{"compound": "CdZn₇Te₈O₃₂", "space_group": "C2, monoclinic", "system": "(021) face", "method": "DFT-r2SCAN", "γ_surf [J/m²]": 0.79}
{"compound": "DyCuOSe", "space_group": "P4/nmm, tetragonal", "system": "(001) face", "method": "DFT-r2SCAN", "remark": "may be polar", "γ_surf [J/m²]": 1.66}